Calculated properties

According to LDA, NbCu4 in I4/m has an average volume per atom of 12.2 A^3/atom.
According to LDA, In4GaAs2Sb3 in R3m has a formation energy from the elements of -0.13 eV/atom.